Computed values

r2SCAN+rVV10 run on clean Ir(111) surface, surface Ir atom (bonded to 9 Ir, and to C of the adsorbate; level with the adsorbate-free surface's top heavy atom; one of 4 alike) beside the adsorbed product of the step CCTBA → CO* + C11H10Co2O5* (CCTBA dissociates at its Co-C bond), coverage 0.98 per nm² (remark: the product may have lower forms) finished: shortest Ir–Ir bond length = 2.65 Å, length of the longest iridium–iridium bond = 2.77 Å, distance from surface Ir to the bonded C atom of the adsorbate = 2.09 Å